Calculated properties

crystal & symmetry & case & theory & result \\
\hline
NiCuIn3 & P3m1 & - & PBEsol+DMFT & largest long-lived d-shell local moment in the paramagnetic state 0.030 Bohr magnetons; instantaneous d-shell moment (maximum over sites) 0.933 Bohr magnetons \\
CrIr7 & Fm-3m & - & PBEsol+DMFT & largest long-lived d-shell local moment in the paramagnetic state 1.250 Bohr magnetons; instantaneous d-shell moment (maximum over sites) 2.406 Bohr magnetons \\
TaVGa & No. 74 & - & PBEsol+DMFT & largest long-lived d-shell local moment in the paramagnetic state 0.228 Bohr magnetons; instantaneous d-shell moment (maximum over sites) 1.866 Bohr magnetons; quasiparticle mass renormalization 1.167 \\
VCo3Ni4 & I4/mmm & (100) surface, 3.4 Å film & PBEsol+DMFT & largest long-lived d-shell local moment in the paramagnetic state 1.673 Bohr magnetons; instantaneous d-shell moment (maximum over sites) 2.220 Bohr magnetons \\